crystal; symmetry; case; functional; result
CoCuGeSi; #6; +1.6% uniaxial strain parallel to [010]; PBEsol; "maximum distance from Ge to its first-shell neighbors 2.775 Å; ⟨ε_⊥⟩ -0.627 %"
Co3Ge2RuSi2; #8; -2% (001) biaxial strain; PBEsol; "maximum distance from Ge to its first-shell neighbors 2.889 Å; (001) out-of-plane strain 1.711 %"
Ge3Si5Sn4; #8; +2% (100) biaxial strain; PBEsol; "maximum distance from Ge to its first-shell neighbors 2.688 Å; (100) out-of-plane strain -1.881 %"
Ge5Si7; Cm; +1% biaxial strain in the (001) plane; PBEsol; maximum distance from Ge to its first-shell neighbors 2.476 Å
ordered Ge1.5Si1.5N4; #5; -2% uniaxial strain parallel to [001]; PBEsol; "maximum distance from Ge to its first-shell neighbors 1.861 Å; ⟨ε_⊥⟩ 0.710 %"
ordered Zr0.25Ti0.75Si0.5Ge0.5; #6; -1.5% (001) biaxial strain; r²SCAN; "maximum distance from Ge to its first-shell neighbors 2.851 Å; (001) out-of-plane strain 1.413 %"
GeO2; #15; -0.8% (001) biaxial strain; PBE; "maximum distance from Ge to its first-shell neighbors 1.770 Å; (001) out-of-plane strain 0.352 %"
orthorhombic GeS; #62; -2.4% (100) biaxial strain; rev-vdW-DF2; "maximum distance from Ge to its first-shell neighbors 2.469 Å; (100) out-of-plane strain 0.802 %"
SiGe; Cm; -1.2% uniaxial strain along [010]; PBEsol; "maximum distance from Ge to its first-shell neighbors 2.457 Å; ⟨ε_⊥⟩ 0.250 %"
Pb2GeSiO8; Cmm2; +1.5% biaxial strain in the (010) plane; PBEsol; "maximum distance from Ge to its first-shell neighbors 2.019 Å; (010) out-of-plane strain -0.578 %"
ordered Sn0.5Ge0.5Se0.5Te0.5; #6; under 1 GPa; rev-vdW-DF2; "maximum distance from Ge to its first-shell neighbors 2.793 Å; dilatation ΔV/V -3.266 %"
ordered Sn0.25Ge0.75S0.25Se0.75; #6; under 2 GPa; rev-vdW-DF2; "maximum distance from Ge to its first-shell neighbors 2.643 Å; dilatation ΔV/V -5.488 %"
Ge2O8SiZr; #65; -; PBEsol; maximum distance from Ge to its first-shell neighbors 1.934 Å
GeN4Si2; #74; +0.8% (001) biaxial strain; PBEsol; "maximum distance from Ge to its first-shell neighbors 1.972 Å; (001) out-of-plane strain -0.589 %"
C54 Ge2Ti; -; -1.5% (001) biaxial strain; r²SCAN; "maximum distance from Ge to its first-shell neighbors 2.862 Å; (001) out-of-plane strain 0.708 %"
Ge2N4Si; #9; +2.4% (001) biaxial strain; PBEsol; "maximum distance from Ge to its first-shell neighbors 1.892 Å; (001) out-of-plane strain -1.478 %"